RPBE//r2SCAN+rVV10 predicts that the reaction Sn* + 4 F* + SiBr4(g) → Sn vacancy + SnF3Br(g) + SiFBr3(g) at a top Sn atom (originally bonded to 5 O and 1 F) on fluorinated (110) surface of rutile SnO₂ bearing 9.3 F atoms per nm² (in-plane supercell area: 1.29 nm2) (remark: r2SCAN+rVV10 missed its lab check on which materials etch; sensitive to the slab's thickness) has an overall reaction energy per atom removed of 1.62 eV.

LAK on r2SCAN geometries predicts that a Zn atom (bonded to 4 O; 2.88 Å from the defect) at an O vacancy holding one H (charge -1; as H on metal; the missing O was bonded to 2 In and 2 Zn; nearest metals Zn at 1.9 Å, In at 2.1 Å, Zn at 2.4 Å, In at 2.5 Å and Zn at 2.9 Å) in a-InZnO (In:Zn = 1:2) (remark: such values missed their lab check; a learned potential made the glass; it may ionize in a larger cell; metals trap two of the electrons, and in HSE06 such forms are almost never as stable as charge +1; includes a lasting rearrangement of the glass) has a C_Q (e²qQ/h) of ⁶⁷Zn of 21.2 MHz.

RPBE//r2SCAN+rVV10 predicts that the etch step *TaF4 + *F → TaF5(g) (the Ta is an adatom, and takes F from the terrace) on Ta(110) bearing 0.8 terrace F per nm² (in-plane supercell area: 1.23 nm2) (remark: not checked against measurements; a higher saddle may lie on the way; other bonds change too) has an activation energy of 1.48 eV, a reverse activation energy from the adsorbed products of 1.01 eV and a maximum energy climb along the path through desorption, from any state to a later one of 1.55 eV.

transition-state theory on RPBE//r2SCAN+rVV10 gives the etch step Br2(g) → Br (on 1 O) + Br (on 1 Ti) (Br2 breaking its Br-Br bond) on bare tetragonal SrTiO3(001), TiO2-ended (1.21 nm² cell) (remark: not checked against measurements; a lower path may exist) a lg(r/s⁻¹) per free surface site at 25 °C, starting from the gas at a pressure of 1 Torr of -5.3, a lg(r/s⁻¹) per free surface site at 250 °C, starting from the gas at a pressure of 1 Torr of -2.4, a lg(r/s⁻¹) per free surface site at 600 °C, starting from the gas at a pressure of 1 Torr of -0.8, a log10 k_ads→TS (s⁻¹) at 25 °C, adsorbed state as reactant of 3.1 and a log10 k_ads→TS (s⁻¹) at 250 °C, adsorbed state as reactant of 7.0.

r2SCAN+rVV10//rev-vdW-DF2 gives MoCl₅* on Si-terminated tetragonal MoSi₂(112) with Cl* preadsorbed at 4.8 nm⁻² (periodic surface cell of 1.24 square nanometres) (remark: the same calculation in rev-vdW-DF2 missed its lab check on clean surfaces; the surface itself rearranges; the layer rearranges into a higher form than its reference, and a lower one may exist; it may split as it lands) an E_ads (negative if bound) of -1.60 eV.

optB88-vdW//rev-vdW-DF2 predicts that SiH₃N(CH₃)₂ adsorbed on the Si-terminated TaSi₂(101̄2) surface pre-covered by 7.9 Cl nm⁻² (periodic surface cell of 1.53 square nanometres) (remark: the same calculation in rev-vdW-DF2 missed its lab check on clean surfaces; the surface itself rearranges; the layer rearranges into a higher form than its reference, and a lower one may exist; an adsorbed state may be short-lived; it may split as it lands; the layer has a lower arrangement that the search missed; may include a further rebuilding of the surface) has an E_ads (negative if bound) of -0.60 eV and an E_ads − E_ads(clean surface), positive if weaker of 0.88 eV.

r2SCAN-D4//ωB97X-D3(BJ) predicts that the pre-reaction complex of the gas-phase protolysis MoBr₄ + HN(CH₃)₂ → Mo(N(CH₃)₂)Br₃ + HBr (triplet spin state) (remark: not checked against measurements) has an enthalpy relative to the separated reactants at 298 K of -102.1 kJ mol⁻¹.

optB88-vdW//rev-vdW-DF2 gives Ta(CH3OH)(CH3O)4(NH) adsorbed on N-terminated ε-TaN(10-11) (remark: the same calculation in rev-vdW-DF2 missed its lab check; some starts fell apart, so it may be short-lived) a formation energy (reference states: Ta(s), CH₄(g), H₂O(g), NH₃(g), H₂(g)) of -3.17 eV.

HSE06 gives an Al–vacancy defect pair (AlSi–VC) in 4H-SiC [P6₃mc, No. 186] (on a hexagonal C lattice site and a quasi-cubic Si lattice site, total spin moment 1 μB in the 0 charge state and 0 μB in the -1 charge state) (remark: the spin is unsure; such values missed their lab check) an emission linewidth at 0 K for hole capture by the -1 charge state of 0.41 eV.

ωB97X-D3(BJ) gives the transition state of the gas-phase reaction Si(CH3)3(NHSi(CH3)3) + Si(NH2)(OSiH3)3 → Si(CH3)3(NH2) + Si(CH3)3(NHSi(OSiH3)3) (singlet path; second reactant: a molecular model of an amino group on oxide; surface modeled: silicon oxynitride) a magnitude of ν_imag of 61 cm^-1 and a net charge of the first reactant fragment from Hirshfeld population analysis of 0.13 e.

r2SCAN+rVV10 predicts that an unsupported 6-cation-layer ZrO₂ (111) slab cleaved from the monoclinic P21/c phase (1 substitutional Sr (surface-layer Zr site) and 1 V_O per 49 Å² supercell, clean slab) (remark: this method missed its lab check) has an energy of segregation from the centre of the film (negative if favourable) of -2.011 eV per Sr.

PBEsol on r2SCAN+rVV10 geometries gives a freestanding (111)-oriented ZrO₂ thin film 6 cation layers thick, cut from the ferroelectric orthorhombic Pca2_1 phase (P along c, 1 × (+OH⁻ positive face, +H⁺ negative face), 2 La-for-Zr substitution and 1 V_O per 46 Å² surface cell, dopants in the first cation layer at the P-head face) (remark: not checked against measurements; sensitive to the arrangement of H) an E_vac offset change vs. undoped film (P+ face minus P− face) of -1.17 eV.